[r2SCAN meta-GGA] Ba2ZnO2Cl2 (space group C2/m), neutral barium monovacancy, 28-atom cell: mean outward NN displacement Δr around the defect = 0.253 Å, largest host-atom relaxation distance = 0.290 Å
[r2SCAN meta-GGA] IrPd2Te6 (iridium palladium telluride) (space group P-31m), neutral palladium monovacancy, 27-atom cell: mean outward NN displacement Δr around the defect = 0.226 Å, largest host-atom relaxation distance = 0.229 Å
[r2SCAN meta-GGA] Zr6PdTe2 (space group P31m), neutral Zr vacancy (11-fold site), 27-atom cell: mean outward NN displacement Δr around the defect = -0.042 Å, largest host-atom relaxation distance = 0.085 Å
[r2SCAN meta-GGA] Sc4MoAl3 intermetallic (space group I4/mmm), neutral scandium-on-aluminum antisite defect (8-fold site), 32-atom cell: mean outward NN displacement Δr around the defect = 0.097 Å, largest host-atom relaxation distance = 0.204 Å
[GGA-PBEsol] Ba2La2Co4O11 (barium lanthanum cobalt oxide) (space group Pmmm), neutral barium monovacancy, 38-atom cell: mean outward NN displacement Δr around the defect = -0.011 Å, largest host-atom relaxation distance = 0.101 Å
[r2SCAN meta-GGA] NaNiSO4F (space group C2/c), neutral Na vacancy, 32-atom cell (remark: not the ground state): mean outward NN displacement Δr around the defect = 0.050 Å, largest host-atom relaxation distance = 0.077 Å
[r2SCAN meta-GGA] CaScCu2Ge2 (calcium scandium copper germanide) (space group P-3m1), neutral copper-on-scandium antisite defect, 24-atom cell: mean outward NN displacement Δr around the defect = -0.057 Å, largest host-atom relaxation distance = 0.125 Å
[r2SCAN meta-GGA] CaCu3S3 (calcium copper sulfide) (space group R-3), neutral copper-on-sulfur antisite defect, 28-atom cell: mean outward NN displacement Δr around the defect = 0.089 Å, largest host-atom relaxation distance = 0.309 Å
[r2SCAN meta-GGA] ScZrTaO6 (scandium zirconium tantalum oxide) (space group P4_2nm), neutral scandium-on-zirconium antisite defect, 36-atom cell: mean outward NN displacement Δr around the defect = 0.013 Å, largest host-atom relaxation distance = 0.061 Å
[GGA-PBEsol] ZrTiGe2O8 (space group Cm), neutral oxygen monovacancy (site 7 of 8), 36-atom cell: mean outward NN displacement Δr around the defect = 0.090 Å, largest host-atom relaxation distance = 1.481 Å
[r2SCAN meta-GGA] Ba2ScPbO6 (barium scandium lead oxide) (space group Fm-3m), neutral barium monovacancy, 30-atom cell: mean outward NN displacement Δr around the defect = 0.098 Å, largest host-atom relaxation distance = 0.150 Å
[r2SCAN meta-GGA] ScPdNi4 (space group F-43m), neutral Sc vacancy, 24-atom cell: mean outward NN displacement Δr around the defect = -0.021 Å, largest host-atom relaxation distance = 0.021 Å
[r2SCAN meta-GGA] Sr2CaAg2Al7 intermetallic (space group C2/m), neutral aluminum monovacancy (site 1 of 3), 36-atom cell: mean outward NN displacement Δr around the defect = 0.051 Å, largest host-atom relaxation distance = 0.117 Å
[r2SCAN meta-GGA] La6SiGe2Se3 (space group C2/m), neutral La vacancy (next to 1 Ge, 3 Se and 2 Si), 36-atom cell: mean outward NN displacement Δr around the defect = 0.090 Å, largest host-atom relaxation distance = 0.162 Å
[HSE06 hybrid DFT] Rb4TlF5 (rubidium thallium fluoride) (space group I4), neutral thallium monovacancy, 40-atom cell: mean outward NN displacement Δr around the defect = 0.930 Å, largest host-atom relaxation distance = 0.930 Å
[r2SCAN meta-GGA] MoCo5 (space group R-3c), neutral Co-on-Mo antisite, 36-atom cell: mean outward NN displacement Δr around the defect = -0.052 Å, largest host-atom relaxation distance = 0.055 Å
[r2SCAN meta-GGA] In5GaP2Sb4 (space group Cm), neutral indium monovacancy (site 3 of 5), 24-atom cell: mean outward NN displacement Δr around the defect = -0.239 Å, largest host-atom relaxation distance = 0.346 Å
[GGA-PBEsol] Cr4AgZnS8 (space group I-4m2), neutral Zn-on-Cr antisite, 28-atom cell: mean outward NN displacement Δr around the defect = 0.089 Å, largest host-atom relaxation distance = 0.138 Å
[GGA-PBEsol] Ba3ScZr2O9 (barium scandium zirconium oxide) (space group P-3m1), neutral oxygen monovacancy (next to 1 Sc and 1 Zr), 30-atom cell: mean outward NN displacement Δr around the defect = 0.190 Å, largest host-atom relaxation distance = 0.343 Å
[r2SCAN meta-GGA] Zr4Sn2CN (space group P-3m1), neutral Zr vacancy (next to 3 N), 32-atom cell: mean outward NN displacement Δr around the defect = 0.097 Å, largest host-atom relaxation distance = 0.101 Å
[GGA-PBEsol] Y2BiSbO8 (space group Cmmm), neutral Bi-on-Y antisite, 24-atom cell: mean outward NN displacement Δr around the defect = 0.026 Å, largest host-atom relaxation distance = 0.052 Å
[r2SCAN meta-GGA] Ba3SrMg8 intermetallic (space group P3m1), neutral magnesium monovacancy (site 1 of 4), 36-atom cell: mean outward NN displacement Δr around the defect = 0.071 Å, largest host-atom relaxation distance = 0.085 Å
[r²SCAN+D3(BJ)] Mo4S3Se3Te2 (space group Cm), neutral sulfur monovacancy (site 3 of 3), 24-atom cell: mean outward NN displacement Δr around the defect = -0.034 Å, largest host-atom relaxation distance = 0.085 Å
[r²SCAN+rVV10] Ta2W3S9Se (space group R3m), neutral tungsten monovacancy (site 3 of 3), 45-atom cell: mean outward NN displacement Δr around the defect = 0.045 Å, largest host-atom relaxation distance = 0.353 Å
[r2SCAN meta-GGA] Rh2Au3Zn4 intermetallic (space group P-3m1), neutral gold monovacancy (next to 3 Au, 4 Rh and 7 Zn), 36-atom cell: mean outward NN displacement Δr around the defect = -0.117 Å, largest host-atom relaxation distance = 0.301 Å
[GGA-PBEsol] MnFe5Pd3Ni3 intermetallic (space group Cm), neutral manganese-on-nickel antisite defect (site 2 of 3), 36-atom cell: mean outward NN displacement Δr around the defect = 0.018 Å, largest host-atom relaxation distance = 0.042 Å
[r2SCAN meta-GGA] MoPtNi2 intermetallic (space group I4/mmm), neutral platinum monovacancy, 32-atom cell: mean outward NN displacement Δr around the defect = -0.087 Å, largest host-atom relaxation distance = 0.099 Å
[r2SCAN meta-GGA] Ca2Pd2Cu4P5 (calcium palladium copper phosphide) (space group I4/mmm), neutral calcium monovacancy, 26-atom cell: mean outward NN displacement Δr around the defect = -0.049 Å, largest host-atom relaxation distance = 0.152 Å
[r2SCAN meta-GGA] K2NaInSb2 (potassium sodium indium antimonide) (space group Cmce), neutral antimony monovacancy (9-fold site), 24-atom cell: mean outward NN displacement Δr around the defect = 0.004 Å, largest host-atom relaxation distance = 0.303 Å
[r2SCAN meta-GGA] Pt7Ge (space group Fm-3m), neutral Pt vacancy (next to 2 Ge and 10 Pt), 32-atom cell: mean outward NN displacement Δr around the defect = -0.111 Å, largest host-atom relaxation distance = 0.361 Å
[r2SCAN meta-GGA] WPt6In intermetallic (space group P4/mmm), neutral platinum-on-tungsten antisite defect, 32-atom cell: mean outward NN displacement Δr around the defect = 0.055 Å, largest host-atom relaxation distance = 0.060 Å
[r2SCAN meta-GGA] PtPd2In intermetallic (space group P4/mmm), neutral indium monovacancy, 32-atom cell: mean outward NN displacement Δr around the defect = -0.032 Å, largest host-atom relaxation distance = 0.046 Å